Calculated properties

* La₃Rh₂Pt₇ [No. 12], neutral vacant Pt site (VPt) (6-fold site), 36-atom cell, from the pure elements: HSE06 (remark: doubtful: it includes the strain energy of another functional's geometry) E_form 2.33 eV
* LuPt₂Si₂ [No. 129], neutral Lu self-interstitial (Luᵢ), 30-atom cell, from the pure elements: HSE06 (remark: doubtful: it includes the strain energy of another functional's geometry) E_form 3.13 eV
* YTa₂N₄ [No. 63], neutral C interstitial (Cᵢ), 42-atom cell, from the pure elements: HSE06 (remark: doubtful: it includes the strain energy of another functional's geometry) E_form 2.50 eV
* Zr₅C₄N [No. 71], neutral N on the C site (NC) (site 1 of 2), 30-atom cell, from the pure elements: optB86b-vdW (remark: doubtful: it includes the strain energy of another functional's geometry) E_form -2.13 eV
* HgMnF6 [R-3], neutral H interstitial, 32-atom cell, from the pure elements: HSE06 (remark: doubtful: it includes the strain energy of another functional's geometry) E_form -1.26 eV
* Pt₄PdCu₄ [No. 139], neutral H interstitial (Hᵢ), 27-atom cell, from the pure elements: r²SCAN E_form 0.33 eV
* AuInSb [No. 156], neutral vacant In site (VIn), 27-atom cell, from the pure elements: r²SCAN+SOC (remark: doubtful: it includes the strain energy of another functional's geometry) E_form 1.07 eV
* Si6GeSn5 [Cm], neutral Si-on-Sn antisite (site 4 of 5), 36-atom cell, from the pure elements: HSE06 (remark: doubtful: it includes the strain energy of another functional's geometry) E_form -0.20 eV
* MgTi2Rh3 [P4/mmm], neutral Mg vacancy, 24-atom cell, from the pure elements: r²SCAN+SOC E_form 2.22 eV
* Na₂HSI [No. 11], neutral vacant I site (VI), 40-atom cell, from the pure elements: r²SCAN E_form 4.00 eV
* NbCuSe₂ [No. 186], neutral Cu self-interstitial (Cuᵢ), 32-atom cell, from the pure elements: GGA-PBEsol E_form 1.38 eV
* ordered Mg₀.₅Cd₀.₅Se₀.₅Te₀.₅ [No. 9], neutral Xe interstitial (Xeᵢ), 32-atom cell, from the pure elements: PET-OMat-S (machine-learned potential) E_form 3.20 eV
* La8P4S3 [C2/m], neutral La vacancy (next to 3 P and 3 S), 30-atom cell, from the pure elements: LDA (remark: doubtful: it includes the strain energy of another functional's geometry) E_form 4.63 eV
* SnGeSi4N8 [I-4], neutral Ge interstitial, 28-atom cell, from the pure elements: r²SCAN+rVV10 E_form 7.43 eV
* TaWS₂Se₂ [No. 156], neutral S on the Se site (SSe) (next to 3 W), 24-atom cell, from the pure elements: MS-B86bl (remark: doubtful: it includes the strain energy of another functional's geometry) E_form -0.31 eV
* CaLaY₂Ru [No. 123], neutral Ca on the La site (CaLa), 30-atom cell, from the pure elements: AM05 (remark: doubtful: it includes the strain energy of another functional's geometry) E_form 0.14 eV
* Rb₂CrF₆ [No. 225], neutral Rb self-interstitial (Rbᵢ), 36-atom cell, from the pure elements: r²SCAN (remark: doubtful: the reference from which the result counts may be unsound) E_form -4.33 eV
* TaW₄MoN₆ [No. 187], neutral vacant N site (VN) (next to 3 Mo and 3 W), 48-atom cell, from the pure elements: rMS-RPBEl (remark: doubtful: it includes the strain energy of another functional's geometry) E_form -0.48 eV
* ordered Ba₀.₅Sr₀.₅Al₂O₄ [No. 44], neutral vacant O site (VO) (site 1 of 3), 28-atom cell, from the pure elements: r²SCAN E_form 6.68 eV
* PdGeTe [No. 198], neutral vacant Pd site (VPd), 24-atom cell, from the pure elements: r²SCAN+rVV10 (remark: doubtful: it includes the strain energy of another functional's geometry) E_form 2.22 eV
* Ga₅Al₂P₇ [No. 160], neutral P on the Ga site (PGa) (site 4 of 5), 42-atom cell, from the pure elements: GGA-PBEsol E_form 2.70 eV
* YSO [No. 64], neutral vacant O site (VO), 36-atom cell, from the pure elements: r²SCAN+rVV10 E_form 6.97 eV
* V-phase Sc₂AlSi₂, neutral Si on the Sc site (SiSc), 30-atom cell, from the pure elements: MACE-MPA-0 (machine-learned potential) E_form 3.21 eV
* MgPb2SnTe4 [P2/m], neutral Mg vacancy, 32-atom cell, from the pure elements: HSE06 (remark: doubtful: it includes the strain energy of another functional's geometry) E_form 2.40 eV
* LaNiO₃ [No. 74], neutral Li interstitial (Liᵢ), 40-atom cell, from the pure elements: r²SCAN+rVV10 (remark: doubtful: it includes the strain energy of another functional's geometry) E_form 0.30 eV
* Zr₄Au₃In [No. 123], neutral In on the Zr site (InZr), 32-atom cell, from the pure elements: PET-OMAD-S (machine-learned potential) E_form 0.61 eV
* Hf₃SnN₂ [No. 194], neutral vacant Hf site (VHf) (6-fold site), 36-atom cell, from the pure elements: r²SCAN+SOC (remark: doubtful: it includes the strain energy of another functional's geometry) E_form 2.63 eV
* CoPtNi2Al4 [I4/mmm], neutral Al vacancy, 32-atom cell, from the pure elements: HSE06 (remark: doubtful: it includes the strain energy of another functional's geometry) E_form 2.55 eV
* Ge3Si2C3 [Fmm2], neutral Ge-on-Si antisite, 64-atom cell, from the pure elements: LAK (remark: doubtful: it includes the strain energy of another functional's geometry) E_form 0.97 eV
* Ge₄Si₃ [No. 8], neutral Li interstitial (Liᵢ), 42-atom cell, Ge-rich: r²SCAN+rVV10 E_form 0.41 eV
* Mg6CuGa2 [P-62m], neutral Mg vacancy (13-fold site), 27-atom cell, from the pure elements: optB86b-vdW (remark: doubtful: it includes the strain energy of another functional's geometry) E_form 0.82 eV
* ordered CdS₀.₅Se₀.₅ [No. 2], neutral vacant Se site (VSe) (site 2 of 2), 36-atom cell, from the pure elements: r²SCAN+D4+SOC (remark: doubtful: it includes the strain energy of another functional's geometry) E_form 2.49 eV